We ran transition-state theory on optB88-vdW//r2SCAN+rVV10 on Si2H6 adsorbed on amorphous SiO2 with 4.1×10¹⁴ OH/cm² (in-plane cell area 1.45 nm², pressure of the gas 10 Pa) (remark: not checked against measurements; one patch of a glass that a learned potential made; the slab has a lower form) and found that its log10 θ_mol,eq (fractional, non-reactive) at 250 °C is -5.2.

We ran transition-state theory on rev-vdW-DF2//r2SCAN+rVV10 on tetrakis(dimethylamido)hafnium adsorbed on a full inhibitor layer of isopropanol (bound by iPrOH → C3H7O* + ½ H2; 3.8 per nm²) on Ru(0001) (clean surface) (in-plane cell area 1.57 nm², pressure of the gas 10 Pa) (remark: not checked against measurements; with estimated vibrations) and found that its log10 θ_mol,eq (fractional, non-reactive) at 250 °C is -11.3.